First-principles data

Cl replacing S (ClS) in Pb3SSeTe in C2/m (on 1 of 6 sublattice sites) was studied in HSE06 (remark: doubtful: it includes the strain energy of another functional's geometry), where its substitution energy equals -0.27 eV. The (111) surface of CaTl3 in Pm-3m (22.0 Å film) was studied in PBEsol (remark: doubtful), where its surface energy equals 0.47 J/m2. Within HSE06, a neutral zirconium vacancy in Be$_{17}$Zr$_2$ in R$\bar{3}$m, No. 166 (38-atom simulation cell) is found to have a near-Fermi-level density of states (DOS, window half-width ≈ 0.4 eV) of 0.143 states/eV per atom. La2HfZrO7 in Imma was studied in HSE06, where its calculated largest eigenvalue gap in the neighborhood of the Fermi level equals 5.752 eV and its calculated ε(lowest unoccupied) − ε(highest occupied) equals 5.752 eV. Within PBEsol, Mn$_3$Sn in P6$_3$/mmc, No. 194 is found to have a lattice parameter a of 5.365 Å and a cell length c of 4.249 Å. Within r2SCAN, a bismuth atom occupying a silicon lattice site (6-fold site) in ScIr$_6$Si$_4$ in P$\bar{6}$m2, No. 187 (1/12 substitution) is found to have a substitution energy of 3.96 eV. Sn7Ge6Si3 in Pm was studied in r2SCAN+rVV10, where its calculated ε(lowest unoccupied) − ε(highest occupied) equals 0.000 eV. Sc$_2$Co$_3$RhSn$_2$ in Fmmm, No. 69 was studied in MACE-MPA-0 (machine-learned potential), where its Hill shear modulus equals 52.01 GPa, its Young's modulus (Voigt–Reuss–Hill average) equals 136.2 GPa, its frequency of the highest optical mode at Γ in the computed cell equals 218.7 cm^-1, its E$_{mix}$ (ref. ScCo$_2$Sn and ScRh$_2$Sn, both P4/mmm) equals 18.07 meV per atom, its ν$_H$ equals 0.310 and its longitudinal wave velocity of the polycrystalline aggregate equals 4.803 km/s. Within r2SCAN, MoZn3 in P63/mmc is found to have a lattice parameter a of 5.395 Å, a cell length c of 8.911 Å, a D$_{calc}$ of 8.636 g/cc, a mean distance to the closest neighbouring atom of 2.695 Å and a minimum interatomic distance of 2.690 Å. Within HSE06, Sr$_4$MgZnSbAs$_3$ in Cm, No. 8 is found to have a formation energy per atom of -1.11 eV/atom. An aluminum atom occupying a platinum lattice site (site 1 of 5) in Pt$_{12}$InSn$_3$ in P4/mmm, No. 123 (1/24 substitution) was studied in PBEsol, where its substitution energy equals -0.74 eV. Within r2SCAN, the (110) surface plane of Y$_2$SbTe in P4/mmm, No. 123 (9.2 Å thick layer) is found to have a mean distance to the closest neighbouring atom of 3.009 Å, a film thickness (nucleus to nucleus) of 6.513 Å and a minimum interatomic distance of 2.918 Å. Within HSE06, Cs$_2$K$_2$ZnBi$_2$ in R$\bar{3}$m, No. 166 is found to have a calculated energy gap of 0.94 eV. K$_2$Pd$_3$Te$_4$ in Fmmm, No. 69 was studied in r2SCAN, where its mean atomic volume equals 30.5 Å^3/atom. The (100) surface of NbVO5 in P4/nmm (6.8 Å film) was studied in PBEsol+U, where its VBM depth below vacuum equals 7.58 eV. A neutral Te vacancy (site 2 of 4) in Sn2Ge3SeTe4 in Cm (30-atom cell, from the pure elements) was studied in PET-OMat-S (machine-learned potential) (remark: doubtful: it includes the strain energy of another functional's geometry), where its formation enthalpy equals 2.13 eV. The (11$\bar{2}$0) surface plane of SrPdGa$_2$ in R$\bar{3}$m, No. 166 (8.6 Å thick layer) was studied in LDA, where its work function equals 3.28 eV. A cesium atom occupying a barium lattice site in NaBa$_3$RuO$_6$ in R$\bar{3}$c, No. 167 (1/12 substitution) was studied in r2SCAN (remark: not the ground state), where its lattice parameter a equals 10.20 Å, its cell length c equals 11.88 Å, its doped-site bond distance d$_{avg}$, averaged over the 8 nearest neighbours equals 2.929 Å and its change in cell volume per atom equals 1.239 %. Cd$_2$Zn$_2$S$_3$Se in Fmm2, No. 42 was studied in HSE06, where its calculated largest eigenvalue gap in the neighborhood of the Fermi level equals 2.304 eV and its calculated ε(lowest unoccupied) − ε(highest occupied) equals 2.304 eV. A nickel atom occupying a gold lattice site in SrAuP in P6$_3$/mmc, No. 194 (1/8 substitution) was studied in r2SCAN, where its substitution energy equals 0.22 eV. Within r2SCAN, an indium atom occupying a silicon lattice site (site 3 of 3) in Y$_2$Ir$_3$Si$_5$ in C2/c, No. 15 (1/20 substitution) is found to have a lattice parameter a of 12.90 Å, a b of 9.994 Å, a cell length c of 5.819 Å, a doped-site bond distance d$_{avg}$, averaged over the 5 nearest neighbours of 2.677 Å and a change in cell volume per atom of 1.487 %. Within MVS, a sodium atom occupying a silicon lattice site in dihafnium silicide in I4/mcm, No. 140 (1/8 substitution) is found to have a near-Fermi-level density of states (DOS, window half-width ≈ 0.4 eV) of 0.410 states/eV per atom. Within PBEsol, HfZr4Ag in P4/mmm is found to have a near-Fermi-level density of states (DOS, window half-width ≈ 0.2 eV) of 1.066 states/eV per atom, a Hill shear modulus of 37.92 GPa, a Young's modulus (Voigt–Reuss–Hill average) of 101.5 GPa, an elastic stiffness c11 of 158.9 GPa, an elastic stiffness c12 of 52.83 GPa and an elastic stiffness c13 of 95.64 GPa. A (101) film of ScAgAs2 (about 11 Å thick (on the ordered crystal's own axes)) was studied in TASK, where its work function equals 2.87 eV.